DFT results

When a Zn atom (bonded to 4 O; to 5 O without the defect; 2.56 Å from the defect) at an O vacancy holding one H (charge +1; as H on metal; the missing O was bonded to 2 In, 1 Ga and 1 Zn; nearest metals In at 2.1 Å, In at 2.2 Å, Ga at 2.2 Å, Zn at 2.6 Å and Zn at 3.6 Å) in amorphous In-Ga-Zn-O (In:Ga:Zn = 1:3:2) is calculated with LAK on r2SCAN geometries (remark: such values missed their lab check; a learned potential made the glass), the nuclear quadrupole coupling constant C_Q of ⁶⁷Zn is 18.1 MHz. When cyclo[CH2CHCHCHCH2CHCHCH]* on Rh(111) is calculated with r2SCAN+rVV10//rev-vdW-DF2 (remark: the same calculation in rev-vdW-DF2 missed its lab check; the slab's lower magnetic state isn't used), the reaction energy of formation from gaseous CH4 and gaseous H2 is 6.71 eV. When gaseous WCp2 is calculated with PW6B95-D3(BJ)//ωB97X-D3(BJ) (remark: the singlet is spin-contaminated, so the true gap may be twice this; strong spin-orbit coupling is left out), the singlet–triplet energy difference (singlet minus triplet) is 16.2 kJ mol⁻¹. We ran r2SCAN+rVV10 on lone sodium atom on a free-standing one-layer 1T-SnS2 membrane with one missing S atom in the top face (where the adatom comes to rest from above, 2D periodic sheet model with 47 atoms) and found that its HOMO energy relative to the vacuum level on the atom's side is -4.98 eV and its E_LUMO − E_vac (atom side) is -4.65 eV. We ran optB88-vdW//rev-vdW-DF2 on the reaction Ru(tmm)(CO)3(g) + 2 O3(g) → Ru(s) + 2 CO2(g) + 5 CO(g) + 3 H2(g) (tmm: trimethylenemethane) (remark: this method missed its lab check, putting depositions too far uphill) and found that its reaction energy (electronic) is -10.07 eV, its ΔG at 200 °C with each gas at 1 bar is -15.40 eV, its ΔG at 300 °C with each gas at 1 bar is -16.37 eV and its ΔG at 400 °C with each gas at 1 bar is -17.32 eV. We ran r2SCAN+rVV10 on the reaction HCl(g) → HCl(surface, split or whole) on restructured amorphous Al2O3 surface bearing OH groups following uptake of 7.2 HCl per nm² (1.11 nm^2 surface supercell) (remark: not checked against measurements; a rebuilt layer, which a real surface needn't reach; one patch of a glass that a learned potential made) and found that its mean energy of reaction for building up this coverage from zero is -0.90 eV and its avg. reaction energy, initial coverage 5.4 nm⁻², final coverage as stated is -0.40 eV. We ran r2SCAN-D4//ωB97X-D3(BJ) on the removal of one chlorine atom from an isolated NHCl molecule to leave NH (remark: not checked against measurements) and found that its energy required to break the bond at T = 0 K is 2.77 eV. When a Ga atom (bonded to 4 O; 3.65 Å from the defect) at interstitial H (charge -1; as a hydroxyl; nearest metals Ga at 2.5 Å, Zn at 2.7 Å, In at 3.0 Å, In at 3.2 Å and Zn at 3.6 Å) in non-crystalline InGaZnO4 is calculated with DFT-r2SCAN (remark: not checked against measurements; a learned potential made the glass; metals trap two of the electrons, and in HSE06 such forms are almost never as stable as charge +1; includes a lasting rearrangement of the glass; without the cell's charged background, about 0.2 eV higher per unit of positive charge; with the core hole its sign may differ), the ΔE_B(Ga 1s, initial state) with respect to the pristine-film Ga average is -0.16 eV and the initial-state Ga 1s core-level binding energy shift relative to the same atom in the defect-free structure is -0.06 eV. When tin substituting for silicon at a double Shockley-type stacking fault on (0001), (6,2) in Zhdanov notation, in silicon carbide (SiC) in P63mc, No. 186 (4H host, Zhdanov sequence running toward the Si-terminated surface, 0 charge state, energy zero at its bulk hexagonal site) is calculated with HSE06 on r2SCAN geometries (VASP) (remark: not checked against measurements), the site energy at 0.9 Å from the fault center toward the anion face (cubic stacking) is 0.040 eV and the relative energy of the site with local cubic stacking 1.6 Å from the fault midplane on the cation-face side is 0.040 eV. When gaseous MnOF⁺ (quartet, cation of: fluorooxomanganese) is calculated with ωB97X-D3(BJ), the zero point energy (ZPE) is 0.099 eV. When the removal of one hydrogen atom from an isolated ZrH2F2 molecule to leave ZrHF2 is calculated with B2GP-PLYP-D3(BJ)//ωB97X-D3(BJ) (remark: not checked against measurements), the energy required to break the bond at T = 0 K is 3.06 eV. When substitutional hydrogen on an oxygen site, H_O, in amorphous indium gallium zinc oxide (In:Ga:Zn = 1:2:1) (averaged over sites) is calculated with HSE06 (relaxed in HSE06) (remark: a learned potential made the glass; not checked against measurements), the ΔE_fill per H from H2 gas, empty vacancy q = 0, filled vacancy q = +1, E_F at CBM (negative = energetically favourable) is -0.25 eV and the ΔE_fill per H from H2 gas, empty vacancy q = +2, filled vacancy q = +1, E_F at CBM (negative = energetically favourable) is -0.75 eV. We ran r2SCAN+rVV10 on the reaction SiH4(g) → SiH3* + H* (dissociative adsorption) at the two atoms of one dimer (bare Si and bare Si) on clean strained Si(001)-(2×1), ε_∥ = +1.5% (periodic surface cell, 2.44 nm²) (remark: not checked against measurements) and found that its reactant adsorption energy (negative if bound) is -0.41 eV and its E_rxn (product vs. separated reactants) is -2.26 eV. We ran DFT-r2SCAN on the intrinsic fault in the (111) stacking of a random fcc Al0.833Zn0.167 alloy (no segregation) (remark: rough) and found that its excess volume of the fault per unit area is 0.05 Å. When the gas-phase ion-pair formation e⁻ + SiCpH2 → SiH2⁺ + Cp⁻ + e⁻ is calculated with CCSD(T)//ωB97X-D3(BJ) (remark: not checked against measurements), the thermochemical onset at 0 K is 9.34 eV. We ran DFT-r2SCAN on the Σ67 (337)[1-10] symmetric tilt grain boundary in diamond-cubic Ge (remark: not checked against measurements) and found that its ideal brittle fracture energy of the perfect lattice on the GB planes is 2.41 J m-2.